DFT-r2SCAN predicts that MgB<sub>2</sub>C<sub>6</sub> [P2<sub>1</sub>/c] has a magnetization M of 0.00 μ_B/atom.

r2SCAN+U predicts that Sm2CuO4 [Cmce] (remark: 4f moments left out) has a magnetization M of 0.00 μ_B/atom.

DFT-HSE06 predicts that Ni6CoMn8O23F [P1] has a magnetization M of 0.15 μ_B/atom.

DFT-r2SCAN gives Ag2MgSnS4 [P-42m] a magnetization M of 0.00 μ_B/atom.

r2SCAN+rVV10 gives NbVO4F2 [Pna21] a magnetization M of 0.00 μ_B/atom.

DFT-r2SCAN gives Rh<sub>3</sub>B<sub>7</sub>O<sub>13</sub>Br [F-43c] a magnetization M of 0.00 μ_B/atom.

r2SCAN+rVV10 gives Cu<sub>3</sub>SiTe [R-3m] a magnetization M of 0.00 μ_B/atom.

DFT-r2SCAN gives L12 TiZn<sub>3</sub> a magnetization M of 0.00 μ_B/atom.

DFT-r2SCAN gives Y5C [P-6m2] a magnetization M of 0.08 μ_B/atom.

r2SCAN+U predicts that PbFe<sub>2</sub>TeO<sub>6</sub> [Cmc2<sub>1</sub>] has a magnetization M of 0.00 μ_B/atom.

r2SCAN+U predicts that FeF<sub>3</sub> [P6<sub>3</sub>22] has a magnetization M of 0.00 μ_B/atom.

DFT-PBEsol gives Hf<sub>4</sub>CoPd<sub>5</sub>Sn<sub>4</sub> [P-42m] a magnetization M of 0.00 μ_B/atom.

DFT-r2SCAN predicts that Hf<sub>2</sub>TaC [P-3m1] has a magnetization M of 0.00 μ_B/atom.

DFT-r2SCAN gives MgNiAl5 [P4/mmm] a magnetization M of 0.00 μ_B/atom.

DFT-r2SCAN gives Sc2ZrSnO6 [P1] a magnetization M of 0.00 μ_B/atom.

DFT-r2SCAN predicts that BaLa2Ga2As4 [R-3m] has a magnetization M of 0.00 μ_B/atom.

DFT-r2SCAN predicts that Cr<sub>2</sub>(CN<sub>2</sub>)<sub>3</sub> [R-3c] has a magnetization M of 0.55 μ_B/atom.

DFT-r2SCAN predicts that VCo12Ni10B6 [Fm-3m] (remark: the magnetic order is undecided) has a magnetization M of 0.61 μ_B/atom.

r2SCAN+rVV10 predicts that Li<sub>6</sub>Cd<sub>2</sub>O<sub>2</sub>(O<sub>2</sub>)<sub>3</sub> [R3m] has a magnetization M of 0.00 μ_B/atom.

DFT-r2SCAN gives VCo<sub>2</sub>Ir [P4/mmm] a magnetization M of 0.43 μ_B/atom.

r2SCAN+U predicts that Li<sub>22</sub>Co<sub>11</sub>O<sub>20</sub>F<sub>4</sub> [C2] (remark: the magnetic order is undecided) has a magnetization M of 0.58 μ_B/atom.

r2SCAN+U gives LaMnRhO4 [P-1] (remark: the magnetic order is undecided) a magnetization M of 0.33 μ_B/atom.

DFT-r2SCAN gives CaRuInGe<sub>2</sub> [I4/mmm] a magnetization M of 0.00 μ_B/atom.

DFT-r2SCAN predicts that Tl<sub>3</sub>PbNi<sub>4</sub>O<sub>14</sub> [R-3m] has a magnetization M of 0.14 μ_B/atom.

r2SCAN+rVV10 predicts that In<sub>2</sub>V<sub>2</sub>Te<sub>5</sub> [P3m1] has a magnetization M of 0.00 μ_B/atom.

DFT-r2SCAN predicts that MgW<sub>2</sub>MoN<sub>6</sub> [Cmcm] (remark: the magnetic order is undecided) has a magnetization M of 0.13 μ_B/atom.

DFT-r2SCAN gives Pd<sub>5</sub>Si<sub>2</sub>F<sub>2</sub> [P2<sub>1</sub>] a magnetization M of 0.00 μ_B/atom.

r2SCAN+rVV10 gives Co<sub>3</sub>Sn<sub>3</sub>As<sub>4</sub> [P2<sub>1</sub>/c] (remark: the magnetic order is undecided) a magnetization M of 0.02 μ_B/atom.

DFT-r2SCAN predicts that MoFe3Al6Si2 [C222] has a magnetization M of 0.00 μ_B/atom.

DFT-r2SCAN predicts that V<sub>4</sub>CrRh [P-4m2] has a magnetization M of 0.00 μ_B/atom.

r2SCAN+rVV10 predicts that Rb2NiCr2Te4 [Fmmm] has a magnetization M of 0.00 μ_B/atom.

DFT-r2SCAN predicts that Cr<sub>7</sub>Ge [R-3m] has a magnetization M of 0.25 μ_B/atom.